Computed values

Crystal & Space group & Theory & net magnetic moment μ [Bohr magnetons per atom] \\
\hline
KTaNbO$_5$ & #38 & r2SCAN+rVV10 & 0.00 \\
PTeI & P3m1 & optB86b-vdW & 0.00 \\
Lu2(CN2)3 & R-3c & DFT-r2SCAN & 0.00 \\
ZnGa$_6$Al & #6 & r2SCAN+rVV10 & 0.00 \\
LiCu$_5$Be(BF$_4$)F$_{12}$ & #1 & r2SCAN+rVV10 & 0.00 \\
1T'-molybdenum ditelluride & - & r2SCAN+rVV10 & 0.00 \\
Sb$_2$TeSe$_2$ & #164 & r2SCAN+rVV10 & 0.00 \\
ScMgB$_2$N & #160 & DFT-r2SCAN & 0.00 \\
indium monoselenide (InSe) & #166 & r2SCAN+rVV10 & 0.00 \\
ZrIr$_2$B$_2$ & #144 & DFT-r2SCAN & 0.00 \\
Ag$_2$TaNbO$_6$ & #146 & DFT-r2SCAN & 0.00 \\
delafossite AgFeO2 & R-3m & r2SCAN+U & 0.00 \\
Y$_2$Sc$_2$Si$_2$C & #139 & DFT-r2SCAN & 0.00 \\
ordered Ba$_{0.5}$Sr$_{0.5}$O & #141 & DFT-HSE06 & 0.00 \\
LiRh$_2$Sb & #216 & DFT-r2SCAN & 0.00 \\
GaAlB & #164 & DFT-r2SCAN & 0.00 \\
Ba$_2$Mn$_2$CuAs$_3$ & #194 & DFT-r2SCAN & 0.00 \\
Hg(SCN)2 & C2/m & r2SCAN+rVV10 & 0.00 \\
BaPt$_2$ & #212 & DFT-PBE & 0.00 \\
corundum-type gallium oxide & - & DFT-HSE06 & 0.00 \\
K$_2$TiH$_6$ & #155 & DFT-r2SCAN & 0.00 \\
ScTaCN & #129 & r2SCAN+rVV10 & 0.00 \\
CsNbWO6 & P41 & BEEF-vdW & 0.00 \\
Rb$_7$Au$_3$W$_2$O$_8$ & #164 & r2SCAN+rVV10 & 0.00 \\
AcHO & #215 & DFT-r2SCAN & 0.00 \\
AgCdVO$_4$ & #9 & DFT-r2SCAN & 0.00 \\
lithium aluminum molybdate (LiAlMo$_2$O$_8$) & #164 & DFT-r2SCAN & 0.00 \\
Sc3CrC4 & Immm & DFT-PBEsol & 0.00 \\
Sr$_2$ZnSb$_2$ & #187 & r2SCAN+rVV10 & 0.00 \\
yttrium barium copper oxide (Ba$_2$YCu$_3$O$_7$) & #47 & DFT-r2SCAN & 0.00 \\
TlYSnCl6 & P3 & r2SCAN+rVV10 & 0.00 \\
Na$_4$H(OH)$_3$ & #1 & r2SCAN+rVV10 & 0.00 \\